## KFe2AsO5 (R3)
r2SCAN meta-GGA results
remark: the magnetic order is undecided
magnetization M: 0.00 μB per atom

## MgZn2Se3 (No. 119)
an optimally tuned hybrid (PBE-based) results
short-range HFX fraction αSR (tuned): 40.5 %
Wannier spread Ω of the orbital used for tuning: 2.25 Å²